Simulation summary

| compound | case | theory | result |
|---|---|---|---|
| CHC* on F-precovered Ru(0001), 11.8 F nm⁻² | slab cell with a surface area of 1.02 nm² | rev-vdW-DF2 | sum of net atomic Bader charges over the adsorbate -0.44 e; Δφ on adsorption -0.15 eV; largest harmonic frequency of the adsorbed species 3101 1/cm |
| SiMe2(NMe2)2 adsorbed on Mo(110), with half a layer of O in threefold hollows (2×1) | not dissociated, surface concentration 0.89E14 cm-2 | r2SCAN+rVV10 | adsorbate charge state from Bader charge analysis (net charge, electron gain negative) 0.30 e; ΔΦ -1.20 eV |